Calculated properties

Crystal & Case & Theory & Remark & Adsorbate binding energy E$_{b}$ (more negative = stronger binding) [eV] \\
\hline
WF$_{6}$(ads) on dehydrated amorphous SiO$_{2}$, 1.4 free OH per 100 Å², strained Si exposed & coverage 0.69 per nm², intact & r²SCAN+rVV10 & this method missed its lab check; one small patch, and a learned potential made the glass; the surface is metastable, as it has a lower form; at best metastable, as a reacted form is lower in r2SCAN+rVV10 & -0.53 \\
HfF4 adsorbed on Si(100)-(2×1), with one OH and one H on each dimer, and every OH on the same side of the row & coverage 0.85 per nm², intact & HSE06-D3//r²SCAN+rVV10 & not checked against measurements & -1.50 \\
MoO$_{2}$Cl$_{2}$ over fluorinated m-HfO$_{2}$(001) (7.6 F_br per nm²) & coverage 0.95 per nm², intact & rev-vdW-DF2//r²SCAN+rVV10 & not checked against measurements; partly dissociated, with a bond stretched by over 18%; one of several forms of this termination; the surface is metastable, as it has a lower form & -1.77 \\